{"formula": "bare TaN(100), cubic phase, distorted", "case": "inhibitor layer of (dimethylamino)trimethylsilane (bound by SiMe3(NMe2) → SiC5H14N* + ½ H2), 1.54 nm² cell, 0.6 molecules per nm²", "xc": "r²SCAN+rVV10", "remark": "its electronic state is in doubt", "mean C-Ta bond length to the surface [Å]": 2.23, "mean N-Ta bond length to the surface [Å]": 2.38, "mean Bader charge summed over the atoms of a molecule's largest adsorbed fragment [e]": -0.55, "Δμ per cell vs. the uninhibited surface (positive for positive end outward) [e Å]": 0.36}